formula & symmetry & case & measured & method & result \\
\hline
intermetallic Ca$_9$Pd & No. 162 & - & - & r2SCAN & smallest eigenvalue of the plasma frequency tensor 3.23 eV; ω$_p$,mid/ω$_p$,max (principal values) 1; flat-surface absorptance averaged over the solar spectrum 24 %; daylight transmittance at a film thickness of 10 nm 66 %; −ε′/ε″ (633 nm) 2.32; reflectivity at 633 nm 79 % \\
Bi2CuFeO6 & R3 & - & - & HSE06 & phonon MFP at 50% of cumulative κ$_L$ at 300 K from the HSE06 Boltzmann transport equation 37.1 nm; four-phonon scattering rate normalized to the total rate for heat-carrying phonons at 300 K (BTE at the HSE06 level) 10.4 % \\
Os$_4$Ge$_3$Si & No. 146 & - & - & r2SCAN with the gap of HSE06, with independent particles & k (film, λ = 365 nm) 2.15; thin-film refractive index (n) at λ = 365 nm 4.01 \\
MgInSbTe & No. 160 & - & - & r2SCAN+rVV10 & modulus of elasticity in shear 17 GPa; Young's modulus of elasticity 45 GPa \\
ThNi2Si2 & I4/mmm & (112) surface, no spin & - & r2SCAN & work function 4.1 eV \\
intermetallic Ti$_4$Ru$_3$ & No. 139 & - & - & r2SCAN & spin polarization of the current (negative for minority spin) 0.00 %; lowest Drude plasma frequency in any crystal direction 2.78 eV; maximum directional plasma frequency ω$_p$,max 4.40 eV; ρλ 14.5 10⁻¹⁶ Ω m²; ρλ figure of merit along the optimum axis 11.9 10⁻¹⁶ Ω m²; product of bulk resistivity and mean free path along the least favourable axis 26.4 10⁻¹⁶ Ω m² \\
intermetallic LuY$_2$Au$_6$ & No. 139 & (116) surface & - & r2SCAN & γ$_{surf}$ 1.2 J m-2 \\
MgGaSbSe & No. 31 & (010) surface & - & r2SCAN+rVV10 & γ$_{surf}$ 0.5 J m-2 \\
intermetallic ReRuOs & No. 63 & (010) surface & - & r2SCAN & work function 4.8 eV \\
Sc$_2$SnS$_5$ (scandium tin sulfide) & No. 12 & - & - & r2SCAN & volume per atom 23 Å³ per atom \\
PbIn$_8$O$_8$ (lead indium oxide) & No. 225 & - & - & r2SCAN & ω$_p$,mid/ω$_p$,max (principal values) 1; flat-surface absorptance averaged over the solar spectrum 67 %; daylight transmittance at a film thickness of 10 nm 69 %; −ε′/ε″ (633 nm) 0.00; reflectivity at 633 nm 32 %; reflectance difference between polarizations at 633 nm 0 points \\
KVMoO$_6$ (potassium vanadium molybdenum oxide) & No. 160 & - & - & DD-r2SCANH with spin-orbit coupling & calculated E$_g$ 3.7 eV \\
Cs$_2$Te$_3$ (cesium telluride) & No. 36 & temperature: 300 & - & HSE06 & maximum directional lattice thermal conductivity κ$_{lat}$ at T = 300 K (BTE with HSE06 force constants) 0.30 W/mK; mean phonon thermal conductivity κ$_{ph}$ at 300 K for isotopically pure material (Boltzmann transport, HSE06) 0.26 W/mK; four-phonon scattering rate normalized to the total rate for heat-carrying phonons at 300 K (BTE at the HSE06 level) 15.8 %; phonon MFP at 50% of cumulative κ$_L$ at 300 K from the HSE06 Boltzmann transport equation 7.2 nm; lattice thermal conductivity along the a axis at 300 K from the Boltzmann transport equation with HSE06 0.30 W/mK; BTE-calculated LTC along the b axis at 300 K using HSE06 0.24 W/mK \\
CdSb$_2$ (cadmium antimonide) & No. 98 & temperature: 600, bands: hse06, doping: 19 & - & Boltzmann transport at a constant relaxation time (r2SCAN's bands fitted to HSE06's, with spin-orbit coupling) & S (n$_e$ = 10¹⁹ cm⁻³, T = 600 K, constant τ) -193 μV K⁻¹; electron conductivity effective mass at 600 K and a carrier concentration of 10¹⁹ cm⁻³ 0.16 m₀; Fermi surface complexity factor at an electron concentration of 10¹⁹ cm⁻³ and 600 K 1.5; peak thermoelectric power factor (PF) for electrons at 600 K with a constant relaxation time of 10 fs 9.5 μW/(cm K²); maximum n-type power factor along the best axis at 600 K (τ = 10 fs) 14.3 μW/(cm K²); best-to-worst-axis S²σ ratio at 600 K, at the electron concentration that maximises the best-axis S²σ 2.0 \\
Li2PtAl3O6 & P63/mmc & - & - & r2SCAN & volume per atom 9 Å³ per atom \\
rhombohedral AlF$_3$ & - & temperature: 300, grain: 20 & AlF3 (phase not stated): thermal conductivity 0.31 W/(m K) (cross-plane, 0.194-0.544 um film on sapphire) & Boltzmann equation in PBEsol & PBEsol-BTE ⟨κ$_{lat}$⟩ at 300 K 16.60 W/mK; phonon thermal conductivity κ$_{ph}$ in the direction where it is lowest, from the Boltzmann equation with the PBEsol functional at 300 K 15.14 W/mK; ratio of κ$_{ph}$ in the most conductive direction to that in the least conductive (300 K, Boltzmann equation, PBEsol) 1.29; average phonon linewidth-to-frequency ratio at 300 K from the Boltzmann transport equation with PBEsol 1.29 %; interband tunnelling share of κ$_{lat}$ at 300 K (Boltzmann equation, PBEsol functional) 3.55 %; mean phonon thermal conductivity κ$_{ph}$ at 300 K and 20 nm grain size from the Boltzmann transport equation with PBEsol force constants 10.54 W/mK \\